[r2SCAN meta-GGA] In3GaAl2N6 (space group P3m1), +1% biaxial strain in the (10-10) plane: theoretical smallest direct gap = 0.477 eV
[WC] Zn5Se4Te (space group I-4m2): theoretical smallest direct gap = 0.888 eV
[HSE06@PBE] In2B3N5 (space group Fmm2), at 0.5 GPa: theoretical smallest direct gap = 3.652 eV
[DFT (PBEsol)] TaNbO5 (space group P2/m), +2.25% biaxial strain in the (001) plane: theoretical smallest direct gap = 2.418 eV
[HSE06@PBE] GeSi5N8 (space group Pm), +1.6% biaxial strain in the (010) plane: theoretical smallest direct gap = 5.629 eV
[HSE06@PBE] Hf3S4Se2 (space group Cm): theoretical smallest direct gap = 1.792 eV
[HSEsol] Bi2Sb4Te9, two-dimensional structure: theoretical smallest direct gap = 1.311 eV
[HSE06@PBE] Ga5AlP6 (space group Cm): theoretical smallest direct gap = 2.417 eV
[HSE06@PBE] CsLiWO4 (space group I-4): theoretical smallest direct gap = 6.179 eV
[HSEsol] B4 MgO: theoretical smallest direct gap = 4.896 eV; vs measured: MgO (magnesia, Fm-3m): band gap 7.8 eV
[PBE0] zinc-blende ZnSe (space group F-43m): theoretical smallest direct gap = 3.092 eV; vs measured: band gap 2.7 eV (zincblende, 298 K)
[HSE06 hybrid DFT] cubic diamond (C), +0.5% biaxial strain in the (001) plane: theoretical smallest direct gap = 6.828 eV; vs measured: unstrained C (diamond, Fd-3m): smallest direct gap 7.3 eV (Γ25'v to Γ15c)
[PBE0@PBE] Si2GeO6 (space group C222): theoretical smallest direct gap = 7.390 eV
[HSE06@PBE] Zn2SnSiO6 (space group R3), +2.4% biaxial strain in the (0001) plane: theoretical smallest direct gap = 3.919 eV
[HSE06 hybrid DFT] BaAl2HfO6 (space group R32): theoretical smallest direct gap = 4.739 eV
[PBE0@PBE] SnCdGe2N4 (space group Cm): theoretical smallest direct gap = 2.153 eV
[GW (G₀W₀@PBEsol)] Zn4SSe3 (space group P3m1): theoretical smallest direct gap = 2.311 eV
[WC] alpha-CdSO4 (space group Pmn21), +1.5% biaxial strain in the (001) plane: theoretical smallest direct gap = 2.952 eV
[DFT (PBEsol)] SnGeSi2O8 (space group C2), +3% biaxial strain in the (001) plane, other dimensions held: theoretical smallest direct gap = 3.244 eV
[PBE+D3(BJ)] KSbN2O8 (space group R-3): theoretical smallest direct gap = 2.264 eV
[PBE0@PBE] Mg2Hg3Te5 (space group Imm2): theoretical smallest direct gap = 1.736 eV
[r²SCAN+D3(BJ)-ATM] K2S3 (space group Cmc21), +3% biaxial strain in the (001) plane: theoretical smallest direct gap = 1.660 eV
[HSE06@PBE] Hf2GeSiO8 (space group I-4), -0.8% biaxial strain in the (001) plane: theoretical smallest direct gap = 6.864 eV
[HSE06@PBE] HfC (space group P63mc): theoretical smallest direct gap = 1.436 eV